Computed values

compound & space group & system & functional & remark & result \\
\hline
CoFe$_4$ & - & (100) thin film, parent-cubic {211} orientation, thickness of about 11 Å, with replacement of the outermost iron by manganese & PBEsol & - & magnetization M 2.51 μB per atom \\
Mo2SSe3 & Cm & sheet, 3 layers & optB88-vdW & - & energy of cleavage 0.47 J/m^2 \\
ordered Hf$_{0.5}$Zr$_{0.5}$O$_2$ & P$\bar{4}$m2, No. 115 & - & GW (G0W0@PBEsol) & - & computed band-gap energy 5.97 eV \\
Zn$_2$HgS$_3$ & P6$_3$mc, No. 186 & Hg-site Al, 1 out of 6 & PBE+D3(BJ) & doubtful: it includes the strain energy of another functional's geometry & substitution energy E$_{sub}$ -1.44 eV \\
Ge2SSe & Pmc21 & - & rev-vdW-DF2 & - & formation energy per atom -0.32 eV atom⁻¹ \\
MgSiTe3 & No. 160 & Bi_Si, 1 in 7 & LDA & - & mean density of states in a window of roughly ±0.4 eV centred on E$_F$ 0.578 states/eV per atom \\
Mo$_2$Ti$_2$C$_3$Si & P6$_3$/mmc, No. 194 & Mo-site Hf, 8.33% Hf doping & PBE & - & mean density of states in a window of roughly ±0.4 eV centred on E$_F$ 0.431 states/eV per atom \\
Re$_2$N & P6$_3$/mmc, No. 194 & N-site F, 1 out of 8 & PBEsol & - & substitution energy E$_{sub}$ 1.33 eV \\
MgCu4Sn & F-43m & Al substituting for Mg, 1 in 4 & r2SCAN & - & mean density of states in a window of roughly ±0.4 eV centred on E$_F$ 0.156 states/eV per atom \\
MgCr2S4 & Fd-3m & - & WC & - & largest atomic spin magnetic moment 2.826 μB \\
BeLiAs(100) slab & P4/nmm, No. 129 & 14.9-Å-thick slab & SCAN & doubtful: it includes the strain energy of another functional's geometry & surface energy 0.66 J/m^2 \\
NbWSi$_4$ & C2/m, No. 12 & neutral Si antisite on the W site, calculated in a cell of 36 atoms & PBEsol & - & mean density of states in a window of roughly ±0.4 eV centred on E$_F$ 0.246 states/eV per atom \\